LiCo2AlO4 (space group No. 12); DFT-PBEsol; mean distance d_avg of the 2 nearest atoms from the Li site 2.005 Å
AgLi7O4 (space group P2/m); DFT-PBEsol; mean distance d_avg of the 2 nearest atoms from the Li site 1.803 Å